Calculations on a neutral B interstitial in Hf2AgCu (space group P4mm) (32-atom cell, from the pure elements) with r2SCAN meta-GGA yield a formation energy of 0.52 eV.